{"compound": "TlAuI₂", "space_group": "C2/m, monoclinic", "system": "ε_[001] = +1%, uniaxial", "method": "DFT (PBEsol)", "volume per atom [A^3/atom]": 39.1}
{"compound": "Cd₈S₂Te₃Se₃", "space_group": "P1, triclinic", "method": "HSE06 hybrid DFT", "volume per atom [A^3/atom]": 30.3}